DFT results

1. gaseous SiCl3(dmae), name: trichloro(2-dimethylaminoethoxy)silane: ωB97X-D3(BJ) Si-Cl distance (center to ligand) 2.034 Å, Si-O distance 1.609 Å, Si-N distance 3.119 Å, smallest Cl-Si-Cl angle 105 degrees, largest Cl-Si-Cl angle 110 degrees, smallest Cl-Si-N angle 77 degrees
2. Si(OH)<sub>3</sub>-Cl (solvent: water), reactant state, dash marks the bond to be attacked: B3LYP-D4/C-PCM Si-Cl distance (bond to the leaving group) 2.074 Å
3. transition state of the gas-phase reaction SiCl3(CH2CH2CH3) + SiH3OSiOSiH3 → SiCl(OSiH3)2(SiCl2(CH2CH2CH3)), singlet path; second reactant: a molecular model of a twofold Si, which is a silylene; surface modeled: silica: ωB97X-D3(BJ) Si-Cl distance (breaking bond) 2.15 Å, Si-Cl Mayer bond order (breaking bond) 0.94, Si-Si distance (forming bond) 2.57 Å, Si-Si Mayer bond order (forming bond) 0.66, Si-Cl distance (forming bond) 2.89 Å, Si-Cl Mayer bond order (forming bond) 0.19
4. intermediate formed when RhCl(CO)<sub>2</sub> undergoes gas-phase ligand exchange with SiH(CH<sub>3</sub>)<sub>3</sub> to yield RhH(CO)<sub>2</sub> and SiCl(CH<sub>3</sub>)<sub>3</sub>, spin singlet, Rh-Cl retained and Rh-H formed, other reacting bonds absent: ωB97X-D3(BJ) Si-Cl distance (bond that the reaction forms) 4.29 Å, Si-Cl Mayer bond order (bond that the reaction forms) 0.02
5. gas-phase SiH<sub>2</sub>Cl<sub>2</sub> + CH<sub>3</sub> → SiH<sub>2</sub>Cl + CH<sub>3</sub>Cl abstraction transition state, via the spin-doublet route: ωB97X-D3(BJ) Si-Cl distance (breaking bond) 2.44 Å, Si-Cl Mayer bond order (breaking bond) 0.62, C-Cl distance (forming bond) 1.95 Å, C-Cl Mayer bond order (forming bond) 0.66
6. gas-phase ligand-exchange TS for MoO<sub>2</sub>Cl<sub>2</sub> + SiH<sub>2</sub>I<sub>2</sub> → MoO<sub>2</sub>ClI + SiH<sub>2</sub>ClI, on the singlet potential energy surface: ωB97X-D3(BJ) Si-Cl distance (forming bond) 2.29 Å, Si-Cl Mayer bond order (forming bond) 0.69
7. gaseous SiCl2(CO), name: carbonyldichlorosilicon: ωB97X-D3(BJ) Si-Cl distance (center to ligand) 2.089 Å, Si-C distance 2.716 Å, C-Si-Cl angle 87 degrees, Cl-Si-Cl angle 100 degrees
8. gas-phase ligand-exchange TS for VOCl<sub>3</sub> + Si<sub>2</sub>H<sub>6</sub> → VH(O)Cl<sub>2</sub> + SiH<sub>3</sub>SiH<sub>2</sub>Cl, on the singlet potential energy surface: ωB97X-D3(BJ) Si-Cl distance (forming bond) 2.37 Å, Si-Cl Mayer bond order (forming bond) 0.58
9. TS of the silylation BCl<sub>3</sub>(g) + Si<sub>2</sub>H<sub>6</sub>(g) → BCl<sub>2</sub>SiH<sub>3</sub>(g) + SiH<sub>3</sub>Cl(g), on the singlet potential energy surface: ωB97X-D3(BJ) Si-Cl distance (forming bond) 2.57 Å, Si-Cl Mayer bond order (forming bond) 0.33
10. intermediate in the aqueous cleavage of the Si-Cl bond of SiH2(SiH3)-Cl (a cluster model of silicon after a halogen's etch) by water (helped by HF), 3 further explicit waters, etchant at 1 mol/L, associative path; at this point: adduct: B3LYP-D4/C-PCM Si-Cl distance (bond to the leaving group) 2.517 Å, Si-O distance (new bond) 1.879 Å, angle between the new bond and the bond to the leaving group 175 degrees
11. oxidative addition reaction CuCl + SiH<sub>2</sub>Cl<sub>2</sub> → Cu(SiH<sub>2</sub>Cl)Cl<sub>2</sub> in the gas phase: ωB97X-D3(BJ) (remark: a species has a lower, rearranged form; a species is a high-lying triplet, not what would really form) Si-Cl distance (broken bond, in the product) 3.42 Å, Si-Cl Mayer bond order (broken bond, in the product) 0.07, Cu-Si distance (new bond in the product) 2.57 Å, Cu-Si Mayer bond order (new bond in the product) 0.46, Cu-Cl distance (new bond in the product) 2.09 Å, Cu-Cl Mayer bond order (new bond in the product) 1.00
12. second transition state in the aqueous cleavage of the Si-Cl bond of Si(OSiH3)(OH)2-Cl (a cluster model of SiO2 with leftover Cl) by acid hydrolysis with H3O⁺, 3 further explicit waters, etchant at 1 mol/L, associative path; at this point: Si-Cl breaks and H transfer: B3LYP-D4/C-PCM Si-Cl distance (bond to the leaving group) 2.567 Å, magnitude of the imaginary frequency 225 cm-1
13. gaseous SiCl3⁻, singlet, anion of: silicon trichloride: ωB97X-D3(BJ) Si-Cl distance (center to ligand) 2.188 Å, Cl-Si-Cl angle 97 degrees
14. transition state (TS) of MoCl<sub>5</sub>(g) + SiH(NH<sub>2</sub>)<sub>3</sub>(g) → MoHCl<sub>4</sub>(g) + SiCl(NH<sub>2</sub>)<sub>3</sub>(g), doublet path; second reactant: a molecular model of a hydride on nitride; surface modeled: silicon nitride: ωB97X-D3(BJ) Si-Cl distance (forming bond) 2.55 Å, Si-Cl Mayer bond order (forming bond) 0.40
15. gas-phase ligand-exchange TS for Al(CH<sub>3</sub>)<sub>2</sub>Cl + Si<sub>2</sub>H<sub>6</sub> → AlH(CH<sub>3</sub>)<sub>2</sub> + SiH<sub>3</sub>SiH<sub>2</sub>Cl, on the singlet potential energy surface: ωB97X-D3(BJ) Si-Cl distance (forming bond) 2.33 Å, Si-Cl Mayer bond order (forming bond) 0.64
16. first transition state in the aqueous cleavage of the Si-Cl bond of SiCl3-Cl by OH⁻, 3 further explicit waters, etchant at 1 mol/L, associative path; at this point: Si-O forms and H transfer: B3LYP-D4/C-PCM Si-Cl distance (bond to the leaving group) 2.092 Å, magnitude of the imaginary frequency 114 cm-1, Si-O distance (forming bond) 2.623 Å, angle between the forming bond and the bond to the leaving group 178 degrees